With GFN1-xTB (tight binding), we obtain for In4PAs2Sb (space group I-42m) (remark: without LO-TO splitting) a highest optical phonon frequency at Γ of 329 cm^-1.

Calculations on AlO4ScZn (space group R3m) (+2% biaxial strain in the (0001) plane, other dimensions held) with PET-OMAD-S (machine-learned potential) (remark: without LO-TO splitting) yield a highest optical phonon frequency at Γ of 663 cm^-1.

Calculations on H2NbSc (space group Pmmm) (+3.6% biaxial strain in the (100) plane, other dimensions held) with PBE (remark: without LO-TO splitting) yield a highest optical phonon frequency at Γ of 1300 cm^-1.

Calculations on Zn2SeTe (space group P3m1) with Stillinger-Weber (force field) (remark: without LO-TO splitting) yield a highest optical phonon frequency at Γ of 314 cm^-1.